[DFT-r2SCAN] Al (Fm-3m), in hydrostatic tension: dilatation (V − V_0)/V_0 at mean linear strain ε_m = 12% = 40.5 %, dilatation (V − V_0)/V_0 at mean linear strain ε_m = 14% = 48.2 %, dilatation (V − V_0)/V_0 at mean linear strain ε_m = 16% = 56.1 %
[HISS] H interstitial at SiO2/4H-SiC interfaces on the two polar faces, 4.1 Å into the amorphous SiO2 from interface 2, the C face, (000-1), of 4H-SiC against SiO2, bonded to 1 O at charge +1, bonded to 1 Si at charge -1 (remark: one site in one model; the same calculation in HSE06 missed its lab check): effective correlation energy U_eff at charge state 0 = -0.75 eV
[RPBE//rev-vdW-DF2] CH3C(O)2CHC(CH3)O adsorbed on the Mo (110) facet (remark: the same calculation in rev-vdW-DF2 missed its lab check): formation energy w.r.t. CH4(g) + H2O(g) + H2(g) = 4.84 eV
[r2SCAN+rVV10] α-cristobalite SiO2(101) with 4.9 single silanols per nm², O atom (in C13H17HfO; bonded to C and Hf; accepting 2 H bonds from O) of the adsorbed product of the step O-H* + Hf(MeCp)2Me(OMe) → O-Hf(MeCp)2(OMe)* + CH4, coverage 0.61 per nm² (remark: the product may have lower forms): bond length d(O-C) = 1.42 angstrom, bond length d(O-Hf) = 2.04 angstrom, shortest HB length r_HB (H to acceptor, accepted from O–H) = 1.88 angstrom, height h above the top non-H atom of the adsorbate-free slab = 1.6 angstrom